OH-terminated amorphous SiO2 (4.1 OH nm⁻²), band of the Si-O stretch of OH bonded to Si (mixed with the Si-O stretch of O bonded to Ru and Si; the higher in wavenumber of 2 such; one mode per cell) at the reacting site after the step O-H* + O-Ru(EtCp)* → (O)2Ru* + EtCpH (earlier: Ru(EtCp)(dmpd) binds at O-H and loses dmpd as Hdmpd; dmpd = 2,4-dimethylpentadienyl), in-plane cell area of 1.5 nm² / rev-vdW-DF2 (remark: one small patch, and a learned potential made the glass; the product may have lower forms) / bond length averaged over the stretching bonds 1.622 Å